A defect pair of Al at the Si position and a vacancy on the C sublattice in 3C-SiC (3C polytype, charge 0, spin 1/2, about Cs symmetry, nucleus: Si with 4 C at 1.87 to 1.89 Å, 3.02 Å from the atom with the most spin, mean of 2 alike) was studied in r²SCAN on HSE06 geometries, where its net spin on the atom (in its Voronoi cell) equals 0.016 electrons.
Within DD-PBE0 on HSE06 geometries, a defect pair of Sc at the Hf position and Ti at the Hf position in o-HfO2 (Pca2_1) (charge 0, spin 1/2, about C1 symmetry, nucleus: Hf with 7 O at 2.03 to 2.26 Å, 4.65 Å from the atom with the most spin) (remark: a lower, rearranged state exists; the electron may be partly the host's own) is found to have a net spin on the atom (in its Voronoi cell) of 0.001 electrons.